DFT results

KNpF8 (P4/nmm) by r2SCAN shifted to the HSE06 gap+SOC → direct optical absorption onset E_onset at 1 μm⁻¹ 2.79 eV, theoretical energy difference ΔE (absorption onset minus band gap) 0.00 eV, direct optical absorption onset E_onset at 10 μm⁻¹ 3.26 eV, α_dir(589 nm) 0.00 per μm, ideal solar cell efficiency for a 0.5 μm thick absorber with direct absorption only 7.2 %
WGaAcO6 (P312) by r2SCAN shifted to the HSE06 gap → direct optical absorption onset E_onset at 1 μm⁻¹ 4.49 eV, theoretical energy difference ΔE (absorption onset minus band gap) 0.36 eV, direct optical absorption onset E_onset at 10 μm⁻¹ 5.06 eV, α_dir(589 nm) 0.00 per μm, ideal solar cell efficiency for a 0.5 μm thick absorber with direct absorption only 0.0 %
C18H22N4O4 (P-1) by r2SCAN+rVV10 shifted to the HSE06 gap → direct optical absorption onset E_onset at 1 μm⁻¹ 3.27 eV, theoretical energy difference ΔE (absorption onset minus band gap) 0.07 eV, direct optical absorption onset E_onset at 10 μm⁻¹ 4.06 eV, α_dir(589 nm) 0.00 per μm, ideal solar cell efficiency for a 0.5 μm thick absorber with direct absorption only 1.5 %
Sc2MnMgO6 (R-3) by r2SCAN+U shifted to the HSE06 gap → direct optical absorption onset E_onset at 1 μm⁻¹ 4.38 eV, theoretical energy difference ΔE (absorption onset minus band gap) 0.39 eV, direct optical absorption onset E_onset at 10 μm⁻¹ 4.55 eV, α_dir(589 nm) 0.00 per μm, ideal solar cell efficiency for a 0.5 μm thick absorber with direct absorption only 0.0 %
C11H19Cl2FeN2PS (P-1) by r2SCAN+rVV10 shifted to the HSE06 gap → direct optical absorption onset E_onset at 1 μm⁻¹ 3.38 eV, theoretical energy difference ΔE (absorption onset minus band gap) 0.08 eV, direct optical absorption onset E_onset at 10 μm⁻¹ 5.88 eV, α_dir(589 nm) 0.00 per μm, ideal solar cell efficiency for a 0.5 μm thick absorber with direct absorption only 0.6 %
SrTiAs2O8 (P-3) by r2SCAN shifted to the HSE06 gap → direct optical absorption onset E_onset at 1 μm⁻¹ 4.52 eV, theoretical energy difference ΔE (absorption onset minus band gap) 0.21 eV, direct optical absorption onset E_onset at 10 μm⁻¹ 4.81 eV, α_dir(589 nm) 0.00 per μm, ideal solar cell efficiency for a 0.5 μm thick absorber with direct absorption only 0.0 %
ordered BeSe0.5S0.5 (I-42d) by r2SCAN shifted to the HSE06 gap → direct optical absorption onset E_onset at 1 μm⁻¹ 5.13 eV, theoretical energy difference ΔE (absorption onset minus band gap) 1.44 eV, direct optical absorption onset E_onset at 10 μm⁻¹ 6.14 eV, α_dir(589 nm) 0.00 per μm, ideal solar cell efficiency for a 0.5 μm thick absorber with direct absorption only 0.0 %
CsBr2F7 (P21/c) by r2SCAN shifted to the HSE06 gap → direct optical absorption onset E_onset at 1 μm⁻¹ 4.64 eV, theoretical energy difference ΔE (absorption onset minus band gap) 0.07 eV, direct optical absorption onset E_onset at 10 μm⁻¹ 5.99 eV, α_dir(589 nm) 0.00 per μm, ideal solar cell efficiency for a 0.5 μm thick absorber with direct absorption only 0.0 %
PuLaH2Cl4 (P-6m2) by r2SCAN+rVV10 shifted to the HSE06 gap → direct optical absorption onset E_onset at 1 μm⁻¹ 3.49 eV, theoretical energy difference ΔE (absorption onset minus band gap) 0.05 eV, direct optical absorption onset E_onset at 10 μm⁻¹ 5.94 eV, α_dir(589 nm) 0.00 per μm, ideal solar cell efficiency for a 0.5 μm thick absorber with direct absorption only 0.7 %
Ba3LaZnWReO12 (R3m) by r2SCAN shifted to the HSE06 gap → direct optical absorption onset E_onset at 1 μm⁻¹ 3.65 eV, theoretical energy difference ΔE (absorption onset minus band gap) 0.06 eV, direct optical absorption onset E_onset at 10 μm⁻¹ 3.78 eV, α_dir(589 nm) 0.00 per μm, ideal solar cell efficiency for a 0.5 μm thick absorber with direct absorption only 0.7 %
Y3SbO7 (P-1) by r2SCAN shifted to the HSE06 gap → direct optical absorption onset E_onset at 1 μm⁻¹ 5.35 eV, theoretical energy difference ΔE (absorption onset minus band gap) 0.29 eV, direct optical absorption onset E_onset at 10 μm⁻¹ 5.88 eV, α_dir(589 nm) 0.00 per μm, ideal solar cell efficiency for a 0.5 μm thick absorber with direct absorption only 0.0 %
VZr3F15 (R-3c) by r2SCAN+U shifted to the HSE06 gap → direct optical absorption onset E_onset at 1 μm⁻¹ 5.23 eV, theoretical energy difference ΔE (absorption onset minus band gap) 1.49 eV, direct optical absorption onset E_onset at 10 μm⁻¹ 6.85 eV, α_dir(589 nm) 0.00 per μm, ideal solar cell efficiency for a 0.5 μm thick absorber with direct absorption only 0.0 %